HSE06 gives a ruthenium-for-titanium substitution (Ru_Ti) in rutile TiO2 (charge +3, spin 1/2, about Cs symmetry, nucleus: O with 1 Ru at 1.84 Å and 2 Ti at 2.11 to 2.14 Å, 1.84 Å from the atom with the most spin, mean of 4 alike) a principal ¹⁷O hyperfine value (smallest in size) of 7.29 MHz, a principal ¹⁷O hyperfine value (middle in size) of 22.8 MHz, a principal ¹⁷O hyperfine value (largest in size) of -35.7 MHz and a core-polarization part of the isotropic ¹⁷O hyperfine coupling of 6.46 MHz. r2SCAN+rVV10 gives the band of the skeletal bend at C bonded to three C, Pt and Ru (mixed with the skeletal bend at CH bonded to two C and Pt; Ru-C stretch of CH2 bonded to C and Ru; the 3rd highest in wavenumber of 4 such; one mode per cell) at the reacting site after the step Pt(MeCp)Me3 → C9H15Pt* + H* (Pt(MeCp)Me3 dissociates at a C-H bond of the ring's methyl) on O/Ru(0001) at θ = 1/4 ML, hcp hollow sites, (2×2) (1.0 nm² cell) (remark: the product may have lower forms) a share of the named motion in the band of 40 %. r²SCAN predicts that a pair made of the hydrogen interstitial and an oxygen-for-nitrogen substitution (H_i–O_N) in h-BN [P63/mmc, No. 194] (at the measured lattice, charge 0, atom: B with 1 H at 1.19 Å, 2 N at 1.49 Å and 1 O at 1.72 Å, 1.2 Å from the defect) has a Bader charge of B (ground state) of 2.14 e and a change in the Bader charge of B (from the perfect crystal) of -0.08 e. r2SCAN+rVV10 predicts that the reaction SiH3* → SiH2* + H* (further dissociation; following SiH4 → SiH3* + H*; the grafted Si is bonded to one Al of the surface) on Al(111) surface, no adsorbates or surface termination groups (1.10 nm² cell) (remark: not checked against measurements) has an activation barrier of 0.34 eV.